WTiO₄ (Cmmm); PBE; mean atomic volume: 11 A^3/atom
MgSnN₂ (R3m), at 10 GPa; PBE; volumetric strain: -7.189 %
TiSSe, sheet; HSE03 (remark: doubtful: this k-mesh is coarse for a metal); vacuum work function: 5.2 eV
Cu₂NiSn (Amm2), +2% biaxial strain in the (001) plane; r2SCAN; density of electronic states g(E) within roughly 0.2 eV on either side of the Fermi level: 0.407 states/eV per atom